DFT (PBEsol) run on Fe3Si (Fm-3m), Hf substituting for Fe (next to 4 Fe and 4 Si), 1 in 24 finished: substitutional energy = 1.1 eV
HISS run on Ni2Fe2Mn (#166), (0001)-oriented surface, 12.0 Å thin film (remark: doubtful: the cells may be in different spin or electronic states, so their differences needn't come from the stated change) finished: net magnetic moment μ = 2.4 μ_B/atom
r2SCAN+SOC run on Zn3Hg2CdS6 (#156), bismuth on the zinc site (site 1 of 3), sublattice concentration 1/12 finished: substitutional energy = 2.9 eV
DFT (PBEsol) run on Ti2HfMgO7 (#5), neutral titanium vacancy, 33-atom supercell, referenced to the pure elements finished: defect formation enthalpy ΔH_f = 16.1 eV
DFT-LDA run on Cr4TaTi (#216) finished: density of states within about 0.4 eV of the Fermi energy = 0.833 states/eV per atom
r2SCAN+rVV10 run on Ti5Si3 (P63/mcm), Co substituting for Ti (15-fold site), 1 in 20 finished: substitutional energy = 2.0 eV
DFT (PBEsol) run on Cu4ZrMg3 (#166), (10-10)-oriented surface, 3.8 Å thin film finished: density of states within about 0.2 eV of the Fermi energy = 0.698 states/eV per atom
r2SCAN meta-GGA run on Ga4ZnIr3Ca2 (#115), mercury on the gallium site (site 2 of 3), sublattice concentration 1/16 finished: substitutional energy = 1.9 eV
HSE06 hybrid DFT run on LiCa3SbO6 (R-3c), Ge substituting for Sb, 1 in 4 finished: calculated maximum gap around the Fermi energy = 4.667 eV, calculated gap between the highest occupied and lowest unoccupied levels = 0.727 eV, net magnetic moment of the simulation cell (spin only) = 1 μB, maximum spin magnetic moment on a single atom = 0.158 μB
r2SCAN+SOC run on RuCu3Zn4 (P4/mmm), neutral Ru vacancy, 32-atom cell finished: density of states within about 0.4 eV of the Fermi energy = 0.352 states/eV per atom
HSE12 run on Rh4Mo (#87), (110)-oriented surface, 8.5 Å thin film finished: work function = 4.5 eV
r2SCAN meta-GGA run on Ge5Si7 (#3), neutral germanium vacancy (site 3 of 3), germanium-rich, 48 atoms/cell finished: defect formation enthalpy ΔH_f = 3.8 eV